Simulation summary

DFT (PBEsol) gives H2HgSnO4 (Pmc21) a ΔHf of -1.13 eV/atom. MACE-MPA-0+D3(BJ) (machine-learned potential) predicts that As4In5Sb (R3m, #160) has a ΔHf of -0.14 eV/atom. PET-OMAD-S (machine-learned potential) predicts that CGe3Ti4 (Pm, #6) has a ΔHf of -0.26 eV/atom. DFT (PBEsol) predicts that intermetallic Sr2Pt5Cd5 (Amm2, #38) has a ΔHf of -0.47 eV/atom. PET-OMat-S (machine-learned potential) gives scandium aluminum nitride (ScAlN2) (R-3m, #166) a ΔHf of -1.54 eV/atom. DFT (PBEsol) predicts that rock-salt GeS has a ΔHf of -0.36 eV/atom. When GeS (Pnma) is measured, the formation enthalpy is -69 kJ/mol (298 K). PBEsol+D3(BJ) gives 3C-CGe a ΔHf of 0.34 eV/atom. r2SCAN+rVV10 gives CdFe2O8Sb2Sr2 (I4/mmm, #139) (remark: doubtful: it includes the strain energy of another functional's geometry) a ΔHf of -1.69 eV/atom.